Simulation summary

Task: estimate the WC result for NiPd2Sb6 (P-31m).
Answer: density of states within about 0.2 eV of the Fermi energy 0.413 states/eV per atom